At the r2SCAN with HSE06 band edges level, an oxygen self-interstitial (Oᵢ) in La₂MoO₆ (space group I4₁/acd, No. 142) (at the defect's most favorable μ limit) shows a formation energy with Fermi level in mid gap of 2.17 eV.